Computed values

* HgSnAsSb (space group R3m): r²SCAN+D3(BJ) average DOS within approximately ±0.2 eV of the Fermi level 0.078 states/eV per atom
* NbMn4In (space group F-43m): HSE12s lowest zone-center optical phonon frequency (negative if imaginary) -37.01 1/cm
* tetragonal CdInGa₄ (space group I4̄m2): PBEsol cell volume per atom 20.4 Å³ per atom
* tetragonal BaRuIrGe₂ (space group I4̄m2): HSE06 calculated energy band gap 0.00 eV
* tetragonal NbMoPd (space group P4/nmm): r2SCAN lowest zone-center optical phonon frequency (negative if imaginary) 103.2 1/cm
* AgPN2 (space group I-42d): ωB97X calculated energy band gap 8.53 eV
* tetragonal NbFeNiSi₂ (space group I4̄m2), on the lattice of ZrFeNiSi2: PBEsol average DOS within approximately ±0.2 eV of the Fermi level 0.651 states/eV per atom
* rhombohedral CaAuZn₂ (space group R3m): PBEsol ρ0λ averaged over transport directions 10.74 10⁻¹⁶ Ω m², ρλ figure of merit for basal-plane transport 9.511 10⁻¹⁶ Ω m², c-axis resistivity–mean free path product 14.49 10⁻¹⁶ Ω m², Poisson's ratio (Hill) 0.300, polycrystalline longitudinal sound velocity 3.365 km s⁻¹, transverse elastic wave velocity in the polycrystal 1.797 km s⁻¹